Calculated properties

PET-OMat-S (machine-learned potential) predicts that Cs₂SnClBr₅ in I4mm, tetragonal (remark: without LO-TO splitting) has a highest Γ-point phonon frequency of 257 cm⁻¹.

PBEsol gives MnRu₅Si₄ in P4/mmm, tetragonal (remark: not the ground state; without LO-TO splitting) a highest Γ-point phonon frequency of 464 cm⁻¹.

HSE06 gives Nb2Rh in Fmmm (remark: without LO-TO splitting) a highest Γ-point phonon frequency of 216 cm⁻¹.

MACE-MPA-0 (machine-learned potential) gives HfTiAg in P4/mmm, tetragonal (remark: without LO-TO splitting) a highest Γ-point phonon frequency of 239 cm⁻¹.